DFT results

Formula & Case & Method & Remark & Base-10 logarithm of the reverse rate coefficient in s⁻¹ at 400 °C \\
\hline
clean W(110) & reaction MoCl5 → MoCl4* + Cl* at a full inhibitor layer of C6H6 (bound by C6H6 → C6H5* + ½ H2; 2.7 per nm²), cell footprint 1.48 nm², gas pressure set to 10 Pa & transition-state theory on r²SCAN+rVV10 & not checked against measurements; each molecule is taken to wait as the bound ion; from a constrained structure, not a true saddle; the inhibitors move aside, over an unknown barrier; the rate leaves out the wait in a deeper state, so may be far too fast; the top may be a constrained point on the way into the layer; with estimated vibrations & 3.4 \\
bare Mo(110) & reaction MoCl5 → MoCl4* + Cl* at a full inhibitor layer of butanethiol (bound by BuSH → C4H9S* + ½ H2; 5.9 per nm²), 1.54 nm² cell, gas at 10 Pa & transition-state theory on r²SCAN+rVV10 & not checked against measurements; each molecule is taken to wait as the bound ion; from a constrained structure, not a true saddle; the inhibitors move aside, over an unknown barrier; the top may be a constrained point on the way into the layer; with estimated vibrations & 2.8 \\